| Crystal | Symmetry | Case | Method | Remark | Result |
|---|---|---|---|---|---|
| CuHg2AlTe4 | I-42m, tetragonal | - | the study of doping limits (r2SCAN+rVV10, against HSE06's band edges) | - | p-type doping limit above the VBM 0.10 eV; CBM energy minus n-type Fermi-level pinning energy 0.361 eV |
| ScGa7N8 | Cm | - | evGW0 | - | calculated E_gap 3.72 eV |
| shandite-type Co3Sn2S2 | - | - | r2SCAN | - | formation energy -0.29 eV atom⁻¹ |
| stillwellite-type BaBAsO5 (10-10) surface | - | - | DD-RSH-CAM, as a correction to r2SCAN | - | depth of the valence band maximum below the vacuum level from DD-RSH-CAM 9.73 eV; E_vac − E_CBM (DD-RSH-CAM) 1.46 eV |
| C6H8N4S | C2/c | - | r2SCAN+rVV10 | - | ρ 1.57 g/cc; decomposition energy (negative if stable) 194 meV atom⁻¹; cohesion energy 4.62 eV atom⁻¹ |
| Mn7ZnN2 | P4/mmm | - | r2SCAN+rVV10 | - | atomic volume 12.0 Å³ per atom |
| NdAg3Te3 (0001) surface | R-3, rhombohedral | - | r2SCAN+rVV10 | - | surface energy per unit area 0.53 J m-2 |
| Ba3TiO5 | I4/mcm, tetragonal | - | r2SCAN+rVV10 | - | magnetization M 0.00 μB per atom |
| InAlSe3 | P61, hexagonal | - | r2SCAN | - | G-modulus 17 GPa; E 43 GPa |
| PbSc2S4 | Pnma, orthorhombic | - | r2SCAN+rVV10 | - | magnetization M 0.00 μB per atom |
| YZn3P3 | P63/mmc, hexagonal | - | r2SCAN | - | atomic volume 19.3 Å³ per atom |
| Fe3Al4 | I4/mmm, tetragonal | - | r2SCAN | the magnetic order is undecided | magnetization M 0.59 μB per atom |
| LiBa2Sr | P4mm, tetragonal | - | r2SCAN | - | ρ 2.89 g/cc; decomposition energy (negative if stable) 15 meV atom⁻¹; cohesion energy 1.86 eV atom⁻¹; DOS(E_F) 0.62 per eV per atom |
| MgAl30N32Po | P-43m, cubic | no spin | r2SCAN | - | atomic volume 10.7 Å³ per atom |
| RbYZnS3 | Cmcm, orthorhombic | - | an optimally tuned hybrid (PBE-based, with a spin-orbit correction) | - | calculated optimally tuned hybrid-functional separation between the lowest direct gap and the fundamental gap 0.11 eV |
| Cu16Mg8FeSn7Te32 | I-42m, tetragonal | - | r2SCAN+rVV10 | - | magnetization M 0.06 μB per atom |